Simulation summary

Within PBEsol ΔSCF on r2SCAN+rVV10 geometries, a surface Mo atom (bonded to 10 Mo, and to Si of the adsorbate; level with the adsorbate-free surface's top heavy atom; one of 2 alike) beside the adsorbed product of the step SiMe3* → SiMe2* + Me* (earlier: SiMe3(NMe2) dissociates at its bond to NMe2) on clean Mo(110) surface (adsorbate coverage of 0.89 per nm²) (remark: its lab check passed, but had no case like this; the product may have lower forms) is found to have a binding energy of the Mo 3d5/2 photoemission line (zero at the Fermi level, calibrated using one measured line) of 227.62 eV and an E$_B$(Mo 3d5/2) − E$_B$(substrate Mo 3d5/2) of -0.28 eV.